Computed values

## Si2(CN2)N2 in Aea2, point defect Fe_i
DFT-HSE06 results
ZPL energy for hole capture by the 0 charge state: 3.39 eV
Franck–Condon relaxation energy on hole trapping by the 0 charge state: 1.38 eV
mean phonon energy E_ph for capture of a hole by the 0 charge state: 80 meV
lower-bound Huang-Rhys factor for capture of a hole by the defect with charge 0: 17.3
classical activation barrier to radiationless hole capture at a centre of charge 0: 0.73 eV
PL peak position for radiative hole capture by the 0 charge state: 2.01 eV

## ordered Ba0.25Sr0.75F2 in Pm-3m, point defect V_Ba
r2SCAN with HSE06 band edges results
remark: further charges may be stable
ZPL energy for electron capture by the -1 charge state: 5.39 eV
reorganisation energy λ for electron capture by a centre of charge -1: 2.19 eV
mean phonon energy of the q → q − 1 electron-capture transition with q = -1: 26 meV
lower bound on the HR factor for electron capture at charge -1: 83.9
classical activation energy for non-radiative electron capture by a centre of charge -1: 1.17 eV
PL band maximum ħω_max for radiative capture of a CBM electron in charge state -1: 3.20 eV